Computed values

the gas-phase dissociation SnF2(NH2) → SnF(NH2) + F by r2SCAN-D4//ωB97X-D3(BJ) (remark: not checked against measurements) -> bond dissociation energy at 0 K 3.14 eV